DFT results

We ran ωB97M-V/SMD//B3LYP-D4 on the aqueous cleavage of the Sn-O bond of Sn(OH)3-OZn(OH)(H2O)2 (a cluster model of an oxide of In, Ga, Zn or Sn, such as IGZO or ITO) by HF (extra explicit waters: 3, etchant: 1 M, path: new group binds to the metal first) (remark: this method missed its lab check; includes the metal's uptake of water; the metal may hold too few waters; forms with a further bridge, which can be much lower, were left out) and found that its electronic energy of the product complex relative to the separated reactants is -153.9 kJ/mol. We ran ωB97M-V/SMD//B3LYP-D4 on hydrolysis of the Si–O bond in the SiO2 cluster model Si(OSiH3)3-OSiH3 by H2O in aqueous solution (associative mechanism, in pure water, 3 extra water molecules treated explicitly) (remark: this method missed its lab check) and found that its electronic energy of the product complex relative to the separated reactants is -26.5 kJ/mol. When the aqueous cleavage of the Si-O bond of Si(OSiH3)2(OCH3)-OSiH3 (a cluster model of SiO2) by HF (3 further explicit waters, etchant at 1 mol/L, associative path) is calculated with ωB97M-V/SMD//B3LYP-D4 (remark: this method missed its lab check), the electronic energy of the product complex relative to the separated reactants is -38.4 kJ/mol. We ran ωB97M-V/SMD//B3LYP-D4 on H3PO4-induced splitting of Si(OSiH3)3-OSiH3 (SiO2 model cluster) at its Si–O bond under aqueous conditions (3 extra explicit H2O, [etchant] = 1 M, associative pathway) (remark: this method missed its lab check) and found that its electronic energy of the product complex relative to the separated reactants is -36.3 kJ/mol.